We ran r²SCAN on Mg$_3$PN (Pm-3m) and found that its calculated band gap is 2.2 eV.
We ran HSE on CF$_4$ (C2/c) and found that its calculated band gap is 12.2 eV.
We ran r²SCAN on a FeZn(101) slab (P4/mmm) and found that its work function is 4.7 eV.
When CaGaGeH (P3m1) is calculated with r²SCAN, the formation energy is -0.5 eV per atom.
We ran r²SCAN on WAl$_4$ (Cm) and found that its formation energy is -0.2 eV per atom.
We ran HSE on Al$_2$SbP (I-42d) and found that its calculated least direct gap is 1.80 eV and its calculated band gap with spin-orbit coupling is 1.70 eV.
When BaMgF$_4$ (Cmcm) is calculated with diffusion Monte Carlo on cohesion (with LDA's fixed nodes), the cohesive energy by diffusion Monte Carlo is 5.18 eV per atom.
We ran HSE on Ca5V3O12 (Pnma) and found that its calculated least direct gap is 0.64 eV.
When a CaTh$_3$N$_4$(110) slab (Pm-3m) is calculated with r²SCAN, the surface energy is 1.4 J/m².
We ran r²SCAN on the (01-18) surface of Zn2TeSe (R3m) and found that its surface energy is 0.3 J/m².
We ran HSE on trirutile NiTa$_2$O$_6$ and found that its formation energy is -2.6 eV per atom.
When CuCrS$_2$ (R3m) (transition: Néel) is calculated with r2SCAN fit to orders, Monte Carlo, the Néel temperature by the fit to orders is 56 K. Experiment gives CuCrS2 (R3m) a Néel temperature of 39 K.
When scheelite-type NaYMo$_2$O$_8$ (I-4) is calculated with r²SCAN, the density is 4.74 g/cm³, the energy above competing phases is -29 meV/atom and the cohesive energy is 5.89 eV/atom.
When PbNb$_6$S$_8$ (P-3) is calculated with r²SCAN, the shear modulus is 64 GPa and the Young's modulus is 160 GPa.
When VO (Pmmn) (double counting: following, kelvin: 600) is calculated with r2SCAN+DMFT at 600 K, the magnetic ions' share of the states at the poorer edge of the gap by DMFT, taken as 0 if there is no gap or a wide band sets it is 92 %.
We ran r²SCAN on PtSe (P4$_2$/mmc) and found that its shear modulus is 25 GPa and its Young's modulus is 71 GPa.
When Ti$_3$MoIr$_2$ (Cmmm) is calculated with r²SCAN, the volume is 15 Å³ per atom.
When TcP3 (Pnma) is calculated with HSE, the calculated band gap is 0.9 eV.
When Na$_2$Ti$_3$Cl$_8$ (R3m) is calculated with r2SCAN+rVV10, the density is 2.77 g/cm³, the energy above competing phases is 35 meV/atom and the cohesive energy is 4.05 eV/atom.
We ran r²SCAN on Ca$_3$Ag$_3$Al$_8$ (Immm) and found that its magnetic moment is 0.0 μB per atom.
We ran derived from r2SCAN and from AFQMC on cohesion (with the RPA's size correction) on zircon-type YAsO4 (I41/amd) and found that its cohesive energy by AFQMC per volume is 0.4401 eV/Å³.
We ran r²SCAN on Sr2Co4GaSi3 (P4mm) and found that its formation energy is -0.4 eV per atom.
When Sc$_2$O$_2$S (P6$_3$/mmc) is calculated with r²SCAN, the bulk modulus is 151 GPa.
When Ga$_2$Te$_3$ (Cc) is calculated with r2SCAN+rVV10, the magnetic moment is 0.0 μB per atom.